At the PET-OMat-S (machine-learned potential) level, indium on the silicon site in 3C-SiC (1 in 16) shows a substitution energy of 3.97 eV. At the r²SCAN level, barium on the potassium site (6-fold site) in K3GaO3 (potassium gallium oxide) in No. 12 (1 in 12) (remark: doubtful: it includes the strain energy of another functional's geometry) shows a substitution energy of 0.14 eV. According to PBE+D3(BJ), indium on the tantalum site in S2 Se2 Ta1 W1 in No. 187 (1 in 4) has a substitution energy of 3.95 eV. At the r²SCAN level, germanium on the silicon site (next to 4 Co) in Co3NiSi8 (cobalt nickel silicide) in No. 47 (1 in 16) shows a substitution energy of 0.79 eV. At the SCAN level, gold on the zinc site in Cd3ZnTe4 (cadmium zinc telluride) in No. 215 (1 in 4) (remark: doubtful: it includes the strain energy of another functional's geometry) shows a substitution energy of 1.31 eV. At the r²SCAN level, sulfur on the bromine site in Br1 Cl1 N2 Ti2 in No. 25 (1 in 4) (remark: doubtful: it includes the strain energy of another functional's geometry) shows a substitution energy of 2.32 eV. At the r²SCAN level, Te substituting for Sb (next to 1 Ga and 3 In) in InGa2AsSb2 in P3m1 (1 in 8) shows a substitution energy of -0.13 eV. At the GGA-PBEsol level, bismuth on the tellurium site (site 6 of 6) in Mo2 Se1 Te3 in No. 156 (1 in 18) (remark: doubtful: it includes the strain energy of another functional's geometry) shows a substitution energy of 1.32 eV. According to PET-OMat-S (machine-learned potential), Ge substituting for Si (next to 4 Hf and 4 Si) in HfSi2 in C2/c (1 in 20) has a substitution energy of 0.14 eV. At the GGA-PBEsol level, carbon on the nitrogen site in Ba1 Br1 N1 Sr1 in No. 160 (1 in 7) shows a substitution energy of 3.84 eV. At the SCAN level, lead on the gallium site in chalcopyrite CuGaSe2 (1 in 8) (remark: doubtful: it includes the strain energy of another functional's geometry) shows a substitution energy of 1.59 eV. At the GGA-PBEsol level, rubidium on the potassium site in K2ZrO3 (potassium zirconium oxide) in No. 62 (1 in 8) shows a substitution energy of 0.10 eV. At the GGA-PBEsol level, tungsten on the zirconium site (site 3 of 3) in Zr5Al2C3 (zirconium aluminum carbide) in No. 12 (1 in 15) shows a substitution energy of 0.88 eV. At the GGA-PBEsol level, Bi substituting for Nb in HfNbCN in R3m (1 in 7) (remark: doubtful: it includes the strain energy of another functional's geometry) shows a substitution energy of 6.58 eV. According to PET-OMAD-S (machine-learned potential), Ti substituting for Y in YRu3AlSi in P-6m2 (1 in 6) has a substitution energy of 1.97 eV. At the MACE-MPA-0 (machine-learned potential) level, lithium on the cadmium site in CdZn7S8 (cadmium zinc sulfide) in No. 156 (1 in 4) shows a substitution energy of -0.79 eV. According to PET-MAD-S 1.6+D3(BJ) (machine-learned potential), tin on the aluminum site (site 2 of 2) in GaAlAs2 (gallium aluminum arsenide) in No. 156 (1 in 8) has a substitution energy of 1.17 eV. According to MACE-MPA-0+D3(BJ) (machine-learned potential), Ga substituting for Si (site 2 of 3) in Sn2Si3C5 in R3m (1 in 9) has a substitution energy of 0.94 eV. At the GGA-PBE level, manganese on the gallium site (site 1 of 4) in InGa2N3 (indium gallium nitride) in No. 156 (1 in 12) (remark: doubtful: it includes the strain energy of another functional's geometry) shows a substitution energy of 1.17 eV. At the r2SCAN+D3(BJ) level, gold on the cadmium site (site 3 of 4) in Cd6 S1 Se5 in No. 146 (1 in 12) (remark: doubtful: it includes the strain energy of another functional's geometry) shows a substitution energy of 2.52 eV. According to GGA-PBE, Sb substituting for S (next to 3 Hg and 1 Zn) in HgZn5S3Se3 in P3m1 (1 in 9) has a substitution energy of 1.85 eV. At the PET-OMat-S (machine-learned potential) level, Mn substituting for Ti in Ti in Fm-3m (1 in 27) shows a substitution energy of 0.47 eV. According to GGA-PBE, phosphorus on the carbon site (next to 3 Nb and 1 Si) in C2 Nb1 Si1 in No. 160 (1 in 14) has a substitution energy of 0.31 eV. At the MACE-MPA-0 (machine-learned potential) level, aluminum on the germanium site in Ca1 Ge1 Hg1 Se3 in No. 174 (1 in 6) shows a substitution energy of -1.51 eV. At the PBE+D3(BJ) level, phosphorus on the oxygen site (site 1 of 3) in β-Ga2O3 in No. 12 (1 in 18) (remark: doubtful: it includes the strain energy of another functional's geometry) shows a substitution energy of 5.80 eV. At the GGA-PBE level, gallium on the silicon site in Hf2 O8 Si1 Sn1 in No. 119 (1 in 4) shows a substitution energy of 5.34 eV. According to MACE-MPA-0+D3(BJ) (machine-learned potential), tantalum on the tungsten site (next to 5 S and 1 Te) in S5 Te3 W4 in No. 8 (1 in 8) has a substitution energy of -1.06 eV. According to LDA, As substituting for S (next to 3 Mo) in TaMoS4 in P-6m2 (1 in 36) (remark: doubtful: it includes the strain energy of another functional's geometry) has a substitution energy of 2.03 eV. At the GGA-PBEsol level, sulfur on the tellurium site (site 4 of 5) in CdHg4Te5 (cadmium mercury telluride) in No. 8 (1 in 15) shows a substitution energy of 0.09 eV. According to SevenNet-l3i5 (machine-learned potential), selenium on the chlorine site in Cl1 Cs1 F1 H1 in No. 46 (1 in 8) has a substitution energy of 2.70 eV. At the GGA-PBE level, potassium on the barium site in EuGe2-type BaSi2 (1 in 9) shows a substitution energy of 1.21 eV. At the GGA-PBEsol level, cadmium on the tin site in Au-In-Sn compound Au2In3Sn in No. 160 (1 in 4) shows a substitution energy of 0.00 eV.